{"compound": "carborundum (SiC)", "space_group": "F-43m, #216", "system": "substitutional N on the Si site at the Si core of a Lomer dislocation, Burgers vector 1/2⟨110⟩, line along ⟨110⟩, glide plane (001), core structure: 5/7 ring, one defect per 12.3 Å of line", "method": "HSE06 on r²SCAN geometries", "remark": "not checked against measurements; the crystal between the cell's cores is strongly sheared", "most stable charge state (at the core, Fermi level at mid-gap) [e]": 1, "most stable charge state (in the bulk, Fermi level at mid-gap) [e]": 1, "transition level above the bulk valence band (+1/-1, at the core) [eV]": 2.11, "transition level above the bulk valence band (+1/0, in the bulk) [eV]": 1.86, "transition level above the bulk valence band (0/-1, in the bulk) [eV]": 2.19}